Q: What does r²SCAN give for CaPdH$_{2}$ (No. 123)?
A: The ΔH$_{f}$ is -0.61 eV per atom.

Task: estimate the r²SCAN result for CsNbS$_{2}$ (No. 160).
Answer: ΔH$_{f}$ -1.28 eV per atom